- CuLaO (space group P4/nmm, tetragonal): PBEsol ΔE_f -1.8 eV per atom
- AuAs (space group P-3m1, trigonal): r2SCAN ΔE_f 0.0 eV per atom
- Pb2MgGe2S5 (space group R3m, rhombohedral): HSE06 ΔE_f -0.5 eV per atom
- InAgMg2Se4 (space group I-42m, tetragonal): r2SCAN ΔE_f -1.0 eV per atom
- K3Li3P2 (space group R-3m): r2SCAN+D4 ΔE_f -0.5 eV per atom
- Sn3Pb2HgTe6 (space group C2/m, monoclinic): BEEF-vdW (remark: doubtful: it includes the strain energy of another functional's geometry) ΔE_f -0.3 eV per atom
- BaAuSnGe2 (space group I4mm): HSE06 ΔE_f -0.5 eV per atom
- AlGa2Ni3 (space group P4/mmm, tetragonal): r2SCAN-L ΔE_f -0.4 eV per atom
- TiCoIrAl (space group Pmmm): r2SCAN ΔE_f -0.8 eV per atom
- ZnSr2O3 (space group Immm, orthorhombic): PBEsol ΔE_f -2.3 eV per atom
- ordered In0.5Al0.5Se (space group C2/c, monoclinic): r2SCAN ΔE_f -0.8 eV per atom
- Cu4SrP2 (space group R-3m, rhombohedral): r2SCAN ΔE_f -0.5 eV per atom
- Mg2GeSe4 (space group Fd-3m, cubic): r2SCAN ΔE_f -0.9 eV per atom
- Sn2NbS2Se4 (space group P3m1, trigonal): r2SCAN+rVV10 ΔE_f -0.6 eV per atom
- BiIrTe (space group P213, cubic): LAK ΔE_f -0.2 eV per atom
- ordered Cd0.5Zn0.5S0.875Se0.125 (space group P3m1, trigonal): LDA ΔE_f -0.7 eV per atom
- Sc2N (space group R-3m, rhombohedral): vdW-DF-cx ΔE_f -1.4 eV per atom
- BaSnAs (space group P21/m): HSE06 ΔE_f -0.7 eV per atom
- ordered TaSe0.75S1.25 (space group P3m1, trigonal): mBEEF (remark: doubtful: it includes the strain energy of another functional's geometry) ΔE_f -0.9 eV per atom
- Al2TiRu3 (space group P-3m1, trigonal): HSE06 (remark: doubtful: it includes the strain energy of another functional's geometry) ΔE_f -1.0 eV per atom
- MnSi2 (space group I4/mcm, tetragonal): PET-OMat-S (machine-learned potential) ΔE_f -0.2 eV per atom
- SnHgAg2S4 (space group I-42m, tetragonal): PBEsol+D3(BJ) ΔE_f -0.3 eV per atom
- Ni9FeV2 (space group Immm, orthorhombic): rVV10 (remark: doubtful: it includes the strain energy of another functional's geometry) ΔE_f -0.2 eV per atom
- Ga3AlSbP3 (space group Pm): r2SCAN+rVV10 ΔE_f -0.4 eV per atom
- Ru3Nb2Ca (space group P4/mmm, tetragonal): PBEsol ΔE_f -0.2 eV per atom
- VW2Nb2C5 (space group P3m1, trigonal): WC (remark: doubtful: it includes the strain energy of another functional's geometry) ΔE_f -0.2 eV per atom
- In2AlGaSSe3 (space group Cm): LDA (remark: doubtful: it includes the strain energy of another functional's geometry) ΔE_f -0.6 eV per atom
- CuSnSb (space group P3m1): PBEsol ΔE_f 0.0 eV per atom
- Sr3Sc2O5Se (space group P4/mmm): MACE-MPA-0 (machine-learned potential) ΔE_f -3.1 eV per atom
- SnMgO3 (space group Cmcm, orthorhombic): MACE-MPA-0 (machine-learned potential) ΔE_f -2.1 eV per atom
- FeMnLaGe2 (space group I-4m2, tetragonal): LAK (remark: doubtful: it includes the strain energy of another functional's geometry) ΔE_f -0.4 eV per atom
- TiTaGe (space group Fmmm, orthorhombic): r2SCAN+SOC ΔE_f -0.5 eV per atom